formula; symmetry; system; functional; remark; net magnetization [Bohr magnetons per atom]
FeIr₂Ni₈; C2/m; -; HSE; -; 1.02
Cs₂NiCl₅; I4mm; -; HISS; -; 0.12
rubidium tetrachlorochromate(II); I4/mmm; -; HSE12s; -; 0.57
La₃GeN; -; film with its surfaces parallel to the (100) planes, about 10 Å thick (on the ordered crystal's own axes), with Gd for the outermost La; GGA-PBEsol; -; 0.99
CrRh4; I4/m; (110) surface, 4.2 Å film; r²SCAN; -; 0.40
Cr₁₂FeRu₂; I4/m; -; GGA-PBEsol; -; 0.11
Co₂ZnGe(110) slab; P4/mmm; 4.0 Å film; v2-sregTM; -; 0.63
Ni3AuC; R-3m; -; GGA-PBEsol; -; 0.10
Ir2NiO6; P42/mnm; (100) surface, 4.4 Å film; r²SCAN; -; 0.36
MnHgTe2; R-3m; -; BEEF-vdW; -; 0.79
PrAsTe; Pnma; -; r2SCAN+SOC; -; 0.67
CrWTiHf₂N₅; Imm2; -; GGA-PBEsol; -; 0.18
Ca₄CoNiO₆; C2/m; -; HSE; -; 0.08
PuTa2Rh9; P-3m1; -; WC; -; 0.26
FeIr₅(010) slab; Cm; 6.8 Å film; HSE12s; -; 0.97
B1 neptunium monosulfide(001) slab; -; 5.4 Å film; GGA-PBEsol; -; 2.08
Na₂AuCoO₄(010) slab; Amm2; 7.2 Å film; GGA-PBEsol; not the ground state; 0.25
Mn₃Pt(311) slab; Pm3̄m; 4.3 Å film; r²SCAN; -; 3.38
CoNi3Cu3; R3m; (11-20) surface, 4.9 Å film; r²SCAN; -; 0.61
V4CoOs3; Im-3m; -; DFT-LDA; -; 0.28
Mn₂Fe₃Pd₃Ni₂; P4mm; -; GGA-PBEsol; not the ground state; 1.83
SrCaRuCuO₆; R3; -; optB88-vdW; -; 0.10
UGeO4; I41/a; (001) surface, 5.5 Å film; GGA-PBEsol; -; 0.33
IrNi₆Ag; Fmmm; -; GGA-PBEsol; -; 0.48